DFT results

Q: What does PBEsol + Landauer transport give for the MnP-type NiSi(010) / N-terminated rock-salt TiN(111) (7 atomic planes) / MnP-type NiSi(010) junction (bottom-up layer order, 4:15:4 surface meshes in the common cell, largest strain 3.7%, in-plane misorientation of close-packed rows 5° between layers 1 and 2 and 5° between layers 2 and 3) (remark: the same calculation in r2SCAN missed its lab check on sharp joins of pure metals; an idealized interface; may not be converged)?
A: The specific resistance is 4.37 fΩ m², the mean electron reflection probability is 71.6 % and the Landauer conductance per area is 0.1638 ×10¹⁵ S/m².

Task: estimate the LAK + Landauer transport result for the Σ83 (735)[11-2] symmetric tilt grain boundary in CsCl-type IrAl (remark: the same calculation in r2SCAN missed its lab check on pure metals' clean boundaries; may not be converged).
Answer: specific resistance 11.3 fΩ m², mean electron reflection probability 76.2 % and Landauer conductance per area 0.06723 ×10¹⁵ S/m²

Q: What does PBEsol + Landauer transport give for the bcc Mo(110) / δ-Ni2Si(010) junction (listed from the bottom up, matched at 9:2 surface cells, strained by up to 2.4%, each crystal's close-packed rows turned from the last one's by 6°) (remark: the same calculation in r2SCAN missed its lab check on sharp joins of pure metals; an idealized interface)?
A: The specific resistance is 1.76 fΩ m², the mean electron reflection probability (incident from the lower Mo) is 70.2 %, the mean electron reflection probability (incident from the upper Ni2Si) is 51.6 % and the Landauer conductance per area is 0.3461 ×10¹⁵ S/m².

Task: estimate the r2SCAN + Landauer transport result for the bcc W(110) / Ti-terminated C49 TiSi2(010) junction (listed from the bottom up, matched at 9:5 surface cells, strained by up to 1.8%, close-packed rows parallel) (remark: this method missed its lab check on sharp joins of pure metals; an idealized interface; may not be converged; a lower structure may exist).
Answer: specific resistance 11.5 fΩ m², mean electron reflection probability (incident from the lower W) 91.4 %, mean electron reflection probability (incident from the upper TiSi2) 68.4 % and Landauer conductance per area 0.06949 ×10¹⁵ S/m²

Q: What does r2SCAN + Landauer transport give for the bcc Mo(110)/N (12.5 atoms/nm²)/bcc Mo(110) interface (bottom-to-top order, close-packed directions parallel) (remark: this method missed its lab check on sharp joins of pure metals; an idealized interface)?
A: The specific resistance is 1.26 fΩ m², the mean electron reflection probability is 59.4 % and the Landauer conductance per area is 0.4705 ×10¹⁵ S/m².

Task: estimate the r2SCAN + Landauer transport result for the Σ11 (554)/(-1-18)[1-10] asymmetric tilt grain boundary in bcc Nb (remark: this method missed its lab check; may not be converged).
Answer: specific resistance 0.682 fΩ m², mean electron reflection probability (incident from the (554) grain) 55.9 %, mean electron reflection probability (incident from the (-1-18) grain) 57.0 % and Landauer conductance per area 0.8277 ×10¹⁵ S/m²

Task: estimate the LAK + Landauer transport result for the Σ51 (117)[1-10] symmetric tilt grain boundary in fluorite CoSi2 (remark: the same calculation in r2SCAN missed its lab check on pure metals' clean boundaries; may depend on the cell's size).
Answer: specific resistance 2.05 fΩ m², mean electron reflection probability 61.6 % and Landauer conductance per area 0.3011 ×10¹⁵ S/m²

Q: What does r2SCAN + Landauer transport give for the intrinsic stacking fault on (1 1 1) with displacement vector 1/6[1 1 -2] in fcc Au (remark: this method missed its lab check)?
A: The specific resistance is 0.0695 fΩ m², the mean electron reflection probability is 5.55 % and the Landauer conductance per area is 0.7977 ×10¹⁵ S/m².

Task: estimate the r2SCAN + Landauer transport result for the [001] symmetric tilt grain boundary Σ17(410) of fcc iridium (remark: this method missed its lab check; may not be converged).
Answer: specific resistance 0.623 fΩ m², mean electron reflection probability 55.9 % and Landauer conductance per area 0.8977 ×10¹⁵ S/m²

Q: What does LAK + Landauer transport give for the L12 Al₃Sc(111)/L12 Al₃Sc(111) interface with 8.1 × 10¹⁴ H atoms/cm² (sequence from the lowest layer up, close-packed rows parallel, top and bottom leads aligned) (remark: the same calculation in r2SCAN missed its lab check on sharp joins of pure metals; an idealized interface; a lower structure may exist)?
A: The specific resistance is 0.838 fΩ m², the mean electron reflection probability is 31.2 % and the Landauer conductance per area is 0.3716 ×10¹⁵ S/m².

Q: What does LAK + Landauer transport give for the Cu(111)/TaSi₂(0001) (fcc/C40) heterointerface (bottom-up sequence, lattice matching 13:4 (surface cells), largest strain 2.4%, in-plane rotation of close-packed rows 14° per successive crystal) (remark: the same calculation in r2SCAN missed its lab check on sharp joins of pure metals; an idealized interface)?
A: The specific resistance is 3.18 fΩ m², the mean electron reflection probability (incident from the lower Cu) is 81.9 %, the mean electron reflection probability (incident from the upper TaSi2) is 45.8 % and the Landauer conductance per area is 0.2010 ×10¹⁵ S/m².

Task: estimate the r2SCAN + Landauer transport result for the Si-rich antiphase boundary on (0 0 1) with displacement vector 1/3[0 0 -1] in C11b MoSi2 (remark: this method missed its lab check on pure metals' clean boundaries; sensitive to the cell, as the crystal has few channels).
Answer: specific resistance 2.63 fΩ m², mean electron reflection probability 24.1 % and Landauer conductance per area 0.09162 ×10¹⁵ S/m²

Q: What does PBEsol + spin-orbit coupling + Landauer transport give for the BCC Mo(110) to CsCl-type OsSi(110) contact (bottom-up sequence, lattice matching 11:6 (surface cells), largest strain 1.4%, in-plane rotation of close-packed rows 9° per successive crystal) (remark: the same calculation in r2SCAN missed its lab check on sharp joins of pure metals; an idealized interface)?
A: The specific resistance is 4.35 fΩ m², the mean electron reflection probability (incident from the lower Mo) is 87.0 %, the mean electron reflection probability (incident from the upper OsSi) is 49.2 % and the Landauer conductance per area is 0.1566 ×10¹⁵ S/m².

Task: estimate the PBEsol + Landauer transport result for the (101)[010] symmetric tilt grain boundary in θ-CuAl2 (remark: the same calculation in r2SCAN missed its lab check on pure metals' clean boundaries; a lower structure of the clean boundary exists).
Answer: specific resistance 0.639 fΩ m², mean electron reflection probability 39.2 % and Landauer conductance per area 0.6142 ×10¹⁵ S/m²

Task: estimate the PBEsol + Landauer transport result for the hcp Ru(0001) / 4 atomic planes of rock-salt HfN(001) / hcp Ru(0001) junction (listed from the bottom up, matched at 5:3:5 surface cells, strained by up to 2.3%, each crystal's close-packed rows turned from the last one's by 14° then 14°) (remark: the same calculation in r2SCAN missed its lab check on sharp joins of pure metals; an idealized interface).
Answer: specific resistance 3.04 fΩ m², mean electron reflection probability 83.6 % and Landauer conductance per area 0.2756 ×10¹⁵ S/m²

Task: estimate the r2SCAN + Landauer transport result for the RuAl(110)/B/RuAl(110) sandwich (CsCl-type RuAl, 7.9 B atoms per nm²) (bottom-to-top order, close-packed directions parallel) (remark: this method missed its lab check on sharp joins of pure metals; an idealized interface; it has moments that may be an artifact).
Answer: specific resistance 1.28 fΩ m², mean electron reflection probability 63.4 % and Landauer conductance per area 0.4966 ×10¹⁵ S/m²

Task: estimate the LAK + Landauer transport result for the Σ9 (221)[1-10] symmetric tilt grain boundary in CsCl-type RhAl (remark: the same calculation in r2SCAN missed its lab check on pure metals' clean boundaries).
Answer: specific resistance 2.34 fΩ m², mean electron reflection probability 48.6 % and Landauer conductance per area 0.2083 ×10¹⁵ S/m²

Q: What does LAK + Landauer transport give for the asymmetric 35.4° grain boundary (1 -4 1)/(-11 -4 5) (Σ27) in CsCl-type NiAl (remark: the same calculation in r2SCAN missed its lab check on pure metals' clean boundaries)?
A: The specific resistance is 0.742 fΩ m², the mean electron reflection probability (incident from the (1 -4 1) grain) is 42.2 %, the mean electron reflection probability (incident from the (-11 -4 5) grain) is 43.7 % and the Landauer conductance per area is 0.5789 ×10¹⁵ S/m².

Q: What does LAK + Landauer transport give for the fcc Cu(111) / Hf-terminated CuAl2-type Hf2Si(110) junction (listed from the bottom up, matched at 13:3 surface cells, strained by up to 0.9%, each crystal's close-packed rows turned from the last one's by 11°) (remark: the same calculation in r2SCAN missed its lab check on sharp joins of pure metals; an idealized interface)?
A: The specific resistance is 3.89 fΩ m², the mean electron reflection probability (incident from the lower Cu) is 85.4 %, the mean electron reflection probability (incident from the upper Hf2Si) is 40.8 % and the Landauer conductance per area is 0.1624 ×10¹⁵ S/m².

Task: estimate the PBEsol + Landauer transport result for the bcc Mo(110) / Pd3Si-terminated Fe2P-type Pd2Si(0001) junction (bottom-up sequence, lattice matching 21:4 (surface cells), largest strain 1.6%, in-plane rotation of close-packed rows 14° per successive crystal) (remark: the same calculation in r2SCAN missed its lab check on sharp joins of pure metals; an idealized interface; may not be converged).
Answer: specific resistance 2.37 fΩ m², mean electron reflection probability (incident from the lower Mo) 78.3 %, mean electron reflection probability (incident from the upper Pd2Si) 46.0 % and Landauer conductance per area 0.2622 ×10¹⁵ S/m²

Task: estimate the r2SCAN + Landauer transport result for the fcc Rh(111) – a-TaN – fcc Rh(111) junction, a-TaN melt-quenched and about 10 Å thick (mean of 3 small samples, listed from the bottom up, close-packed rows parallel, the two leads twinned) (remark: this method missed its lab check on sharp joins of pure metals; a learned potential made the glass; the film is partly ordered; it has moments that may be an artifact).
Answer: specific resistance 5.34 fΩ m²

Q: What does r2SCAN + Landauer transport give for the CsCl-type RuAl(110) / Si-terminated fluorite NiSi2(111) junction (listed from the bottom up, strained by up to 1.4%, each crystal's close-packed rows turned from the last one's by 9°) (remark: this method missed its lab check on sharp joins of pure metals; an idealized interface; it has moments that may be an artifact)?
A: The specific resistance is 3.35 fΩ m², the mean electron reflection probability (incident from the lower RuAl) is 84.1 %, the mean electron reflection probability (incident from the upper NiSi2) is 61.6 % and the Landauer conductance per area is 0.2177 ×10¹⁵ S/m².

Q: What does LAK + Landauer transport give for the fcc Ir(111) / about 10 Å of melt-quenched Ta3SiN2 / fcc Ir(111) junction (the lowest in energy of 3 small samples, listed from the bottom up, close-packed rows parallel, the two leads aligned) (remark: the same calculation in r2SCAN missed its lab check on sharp joins of pure metals; a learned potential made the glass)?
A: The specific resistance is 4.94 fΩ m², the mean electron reflection probability is 90.2 % and the Landauer conductance per area is 0.1827 ×10¹⁵ S/m².

Q: What does r2SCAN + Landauer transport give for the Σ33 (554)[1-10] symmetric tilt grain boundary in fcc Cu (remark: this method missed its lab check)?
A: The specific resistance is 0.113 fΩ m², the mean electron reflection probability is 11.2 % and the Landauer conductance per area is 0.9906 ×10¹⁵ S/m².

Q: What does r2SCAN + Landauer transport give for the 82° (1̄ 3 2̄)/(1̄ 0 1) asymmetric grain boundary in C54-TiSi₂ (with a the shortest axis and c the longest) (remark: this method missed its lab check on pure metals' clean boundaries; a lower structure may exist; a form of nearly equal energy has another resistance)?
A: The specific resistance is 2.01 fΩ m², the mean electron reflection probability (incident from the (-1 3 -2) grain) is 55.6 %, the mean electron reflection probability (incident from the (-1 0 1) grain) is 56.7 % and the Landauer conductance per area is 0.2795 ×10¹⁵ S/m².

Q: What does r2SCAN + Landauer transport give for the hcp Ru(0001) / 4 atomic planes of fcc Ir(111) / hcp Ru(0001) junction (listed bottom to top, strain ≤ 0.4%, close-packed rows parallel) (remark: this method missed its lab check on sharp joins of pure metals; an idealized interface)?
A: The specific resistance is 0.293 fΩ m², the mean electron reflection probability is 32.6 % and the Landauer conductance per area is 1.116 ×10¹⁵ S/m².

Q: What does LAK + Landauer transport give for the fcc Al(111)/CsCl-type RhAl(110) interface (bottom layer first, 13 lower to 7 upper surface cells, strain at most 1.3%, close-packed rows parallel) (remark: the same calculation in r2SCAN missed its lab check on sharp joins of pure metals; an idealized interface)?
A: The specific resistance is 2.12 fΩ m², the mean electron reflection probability (incident from the lower Al) is 80.7 %, the mean electron reflection probability (incident from the upper RhAl) is 31.8 % and the Landauer conductance per area is 0.2656 ×10¹⁵ S/m².

Q: What does r2SCAN + Landauer transport give for the Σ59 (553)[1-10] symmetric tilt grain boundary in rock-salt TiC (remark: this method missed its lab check on pure metals' clean boundaries; may not be converged)?
A: The specific resistance is 14.3 fΩ m², the mean electron reflection probability is 82.5 % and the Landauer conductance per area is 0.05783 ×10¹⁵ S/m².

Q: What does PBEsol + Landauer transport give for the Σ27 (115)[1-10] symmetric tilt grain boundary in fcc Al (remark: the same calculation in r2SCAN missed its lab check)?
A: The specific resistance is 0.252 fΩ m², the mean electron reflection probability is 27.9 % and the Landauer conductance per area is 1.105 ×10¹⁵ S/m².

Q: What does PBEsol + spin-orbit coupling + Landauer transport give for the asymmetric 48.9° grain boundary (1 -4 0)/(-10 -2 7) (Σ51) in bcc W (remark: the same calculation in r2SCAN missed its lab check)?
A: The specific resistance is 1.78 fΩ m², the mean electron reflection probability (incident from the (1 -4 0) grain) is 59.5 %, the mean electron reflection probability (incident from the (-10 -2 7) grain) is 57.2 % and the Landauer conductance per area is 0.3281 ×10¹⁵ S/m².

Task: estimate the PBEsol + Landauer transport result for the bcc W(110) / C2/m CuAl(010) junction (bottom-up sequence, lattice matching 19:2 (surface cells), largest strain 0.4%, in-plane rotation of close-packed rows 2° per successive crystal) (remark: the same calculation in r2SCAN missed its lab check on sharp joins of pure metals; an idealized interface).
Answer: specific resistance 2.65 fΩ m², mean electron reflection probability (incident from the lower W) 72.1 %, mean electron reflection probability (incident from the upper CuAl) 60.8 % and Landauer conductance per area 0.2505 ×10¹⁵ S/m²

Task: estimate the LAK + Landauer transport result for the Σ5 (210)[001] symmetric tilt grain boundary in fcc Rh (remark: the same calculation in r2SCAN missed its lab check).
Answer: specific resistance 0.302 fΩ m², mean electron reflection probability 41.8 % and Landauer conductance per area 1.383 ×10¹⁵ S/m²